First-principles data

| formula | space group | system | method | remark | result |
|---|---|---|---|---|---|
| Ag2AsS3 | #8 | substitutional chlorine on the sulfur site (Cl_S) (next to 2 Ag and 2 As), 1-in-15 replacement | DFT-r2SCAN | - | lattice constant a 7.398 Å; lattice constant b 11.52 Å; lattice constant c 4.402 Å; mean distance from the doped site to its 4 nearest neighbours 2.910 Å; change in volume per atom 3.380 % |
| Mg13Mn | #12 | - | DFT-r2SCAN | not the ground state | lattice constant a 12.61 Å; lattice constant b 8.707 Å; lattice constant c 5.735 Å; density 1.994 g/cm³; mean distance to the nearest neighbour 2.948 Å; β of the conventional cell 101.1 ° |
| tetragonal iron disilicide | - | substitutional molybdenum on the silicon site (Mo_Si), 1-in-16 replacement | DFT-r2SCAN | - | lattice constant a 2.671 Å; lattice constant c 5.222 Å; mean distance from the doped site to its 5 nearest neighbours 2.538 Å; change in volume per atom 1.554 % |
| KNbO3 | Amm2 | S substituting for O (5-fold site), 4.17% S | DFT-r2SCAN | doubtful: the cells may differ in a second way, such as a distortion that only some of them made, so their differences needn't come from the stated change | lattice constant a 4.221 Å; lattice constant b 5.653 Å; lattice constant c 5.664 Å; mean distance from the doped site to its 2 nearest neighbours 2.385 Å; change in volume per atom 3.853 % |
| As2BaNiV | #119 | substitutional zinc on the nickel site (Zn_Ni), 1-in-5 replacement | DFT-r2SCAN | - | lattice constant a 4.033 Å; lattice constant c 13.27 Å; mean distance from the doped site to its 4 nearest neighbours 2.528 Å; change in volume per atom 1.671 % |
| C3CrTa2 | #164 | substitutional niobium on the chromium site (Nb_Cr), 1-in-8 replacement | DFT-r2SCAN | - | lattice constant a 3.133 Å; lattice constant c 14.99 Å; mean distance from the doped site to its 6 nearest neighbours 2.207 Å; change in volume per atom 1.016 % |
| gallium orthoniobate (GaNbO4) | #13 | - | DFT-HSE06 | - | lattice constant a 4.602 Å; lattice constant b 5.570 Å; lattice constant c 4.940 Å |
| D022 titanium trialuminide | #139 | substitutional vanadium on the aluminum site (site 2 of 2), 1-in-27 replacement | DFT-r2SCAN | - | lattice constant a 3.837 Å; lattice constant c 8.496 Å; mean distance from the doped site to its 12 nearest neighbours 2.774 Å; change in volume per atom -0.127 % |